Computed values

Within mBEEF, InSnSb (space group P6$_3$mc, No. 186) (uniaxial strain ∥ [0001]: -1.2%) is found to have a mean atomic volume of 29 Å³/atom.

Within BEEF-vdW, spinel zinc gallate (space group Fd$\bar{3}$m, No. 227) (uniaxial strain ∥ [110]: -1.5%) is found to have a mean atomic volume of 11 Å³/atom.

Nb$_2$FePtSn$_2$ (space group I$\bar{4}$2d, No. 122) (-3% biaxial strain parallel to (100)) was studied in r²SCAN+rVV10, where its mean atomic volume equals 18 Å³/atom.

chalcopyrite ZnGeSb$_2$ (+3% biaxial strain parallel to (001)) was studied in DFT-LDA, where its mean atomic volume equals 28 Å³/atom.